First-principles data

HSE06+D3 gives Cd2AuGaTe4 (space group I-42m, tetragonal) a magnetic moment of 0.00 Bohr magnetons per atom. r2SCAN+rVV10 gives the (0 1 0) face of Sr3GeO (space group Pnma, orthorhombic) (remark: may be polar) a γ_surf of 1.00 J m-2. r2SCAN with the coupling to phonons predicts that Dy2Ir3Al (space group R-3m, rhombohedral) has an electronic specific heat coefficient γ calculated with r2SCAN of 8.15 mJ/(mol K²). r2SCAN predicts that the (10-11) face of Pd3S (space group R32, rhombohedral) has a γ_surf of 0.15 J m-2. HSE06 predicts that ScHO (space group F-43m, cubic) has a magnetic moment of 0.00 Bohr magnetons per atom. Experimentally, Sc2O3 (Ia-3) has a band gap of 5.9 eV (single crystal). DD-r2SCANH predicts that Sc2O3 (scandium oxide) (space group R-3c, rhombohedral) has a theoretical band-gap energy of 6.96 eV. anisotropic Eliashberg theory in r2SCAN predicts that Ac2Rh3PdGe4 (space group P-4m2, tetragonal) has a Tc within anisotropic Migdal-Eliashberg theory at the r2SCAN level of 5.6 K. HSE06 predicts that Bi3SnO7 (space group C2221) has a theoretical Eg (direct) of 0.74 eV. r2SCAN predicts that Sn3W2O9 (space group P-1, triclinic) has a mass per unit volume of 5.19 g/cc, an energy relative to competing phases of 57 meV atom⁻¹ and an atomisation energy per atom of 5.54 eV/atom. PBEsol, from the optical spectrum gives La4In3 (space group R-3) (wavelength: 350, thickness: 10) a plasma frequency ωp of the free electrons of 1.67 eV. r2SCAN predicts that Sc4BC4 (space group I4/mmm, tetragonal) has a mass per unit volume of 3.52 g/cc, an energy relative to competing phases of 57 meV atom⁻¹, an atomisation energy per atom of 6.47 eV/atom and a density of states at the Fermi level of 0.19 per eV per atom. r2SCAN predicts that MnCu7 (space group Fm-3m) has a V/N of 11.9 Å³ per atom.